Within r²SCAN on r²SCAN+rVV10 geometries, intact adsorbed TaCl5 on dried non-crystalline SiO<sub>2</sub> with strained, surface-exposed Si and free OH at an areal density of 1.4 nm⁻² (adsorbed at an areal density of 0.69/nm²) (remark: one small patch, and a learned potential made the glass; the surface is metastable, as it has a lower form; at best metastable, as a reacted form is lower; a bond of the surface opens) is found to have a vacuum level (VL) shift due to the adsorbate, referenced to the adsorbate-free surface of 1.53 eV.
Intact adsorbed HfCp(NMe2)3 on amorphous InGaZnO4 with 6.9 OH per nm² (coverage 0.86 per nm²) was studied in r²SCAN on r²SCAN+rVV10 geometries (remark: one small patch, and a learned potential made the glass; the surface is metastable, as it has a lower form), where its vacuum level (VL) shift due to the adsorbate, referenced to the adsorbate-free surface equals -0.57 eV.
Within r²SCAN on r²SCAN+rVV10 geometries, the adsorbed product of the step O-H* + SiMe3(NMe2) → O-SiMe3* + HNMe2 on Si(100)-(2×1), with one OH and one H on each dimer, and every OH on the same side of the row (coverage 0.85 per nm²) (remark: the product may have lower forms) is found to have a vacuum level (VL) shift due to the adsorbate, referenced to the adsorbate-free surface of -0.13 eV.
The adsorbed product of the step N-H* + Si(nPr)(OMe)3 → N-Si(nPr)(OMe)2* + MeOH on β-Si<sub>3</sub>N<sub>4</sub>(0001) surface with 6.0 NH<sub>2</sub> and 6.0 NH groups per nm² (adsorbed at an areal density of 0.67/nm²) was studied in r²SCAN on r²SCAN+rVV10 geometries (remark: the product may have lower forms), where its vacuum level (VL) shift due to the adsorbate, referenced to the adsorbate-free surface equals 0.14 eV.
Within r²SCAN on r²SCAN+rVV10 geometries, adsorbed atomic O on hydroxylated alpha-phase Al<sub>2</sub>O<sub>3</sub> (0001) with 15.3 × 10¹⁴ bridging OH groups per cm² (adsorbed at an areal density of 0.73/nm²) is found to have a vacuum level (VL) shift due to the adsorbate, referenced to the adsorbate-free surface of 0.54 eV.
The adsorbed product of the step O-H* + Ru(EtCp)2 → O-Ru(EtCp)* + EtCpH on hydroxylated (-111) surface of monoclinic HfO<sub>2</sub> with 2.3 terminal and 2.3 bridging OH groups per nm² (adsorbed at an areal density of 0.76/nm²) was studied in r²SCAN on r²SCAN+rVV10 geometries (remark: the product may have lower forms), where its vacuum level (VL) shift due to the adsorbate, referenced to the adsorbate-free surface equals -0.43 eV.
Reacted Cl2 (split into Cl (on Zr) and ClHO (with OH from the slab, on Zr)) on hydroxylated monoclinic ZrO<sub>2</sub>(-111) surface (4.5 bridging OH/nm²) (adsorbed at an areal density of 0.75/nm²) was studied in r²SCAN on r²SCAN+rVV10 geometries (remark: other products may be lower), where its vacuum level (VL) shift due to the adsorbate, referenced to the adsorbate-free surface equals 0.51 eV.
The adsorbed product of the step N-AlMe2* + NH3 → N-AlMe(NH2)* + CH4 (earlier: AlMe3 monomer binds at N-H and loses Me as CH4) on AlN(10-10), with one NH2 on each top Al and one H on each top N (coverage 1.08 per nm²) was studied in r²SCAN on r²SCAN+rVV10 geometries (remark: the product may have lower forms), where its vacuum level (VL) shift due to the adsorbate, referenced to the adsorbate-free surface equals 0.06 eV.
Intact adsorbed BF3 on 4H-SiC(0001):OH (all top Si atoms singly terminated) (adsorbed at an areal density of 1.02/nm²) was studied in r²SCAN on r²SCAN+rVV10 geometries (remark: an idealized termination), where its vacuum level (VL) shift due to the adsorbate, referenced to the adsorbate-free surface equals 0.86 eV.
Within r²SCAN on r²SCAN+rVV10 geometries, the adsorbed product of the step SiMe3(NMe2) → SiMe3* + NMe2* on hexagonal La<sub>2</sub>O<sub>3</sub> with a bare (0001) surface (adsorbed at an areal density of 0.83/nm²) (remark: the product may have lower forms) is found to have a vacuum level (VL) shift due to the adsorbate, referenced to the adsorbate-free surface of -0.24 eV.